According to DD-r2SCAN, Cd incorporated on the Hf sublattice in monoclinic HfO2 (net magnetization 1 μB (q = +1), 0 μB (q = 0)) (remark: the same atoms are lower as another defect; the host also self-traps holes; such values missed their lab check) has a vertical photoionization energy for hole emission from charge state +1 of 2.47 eV.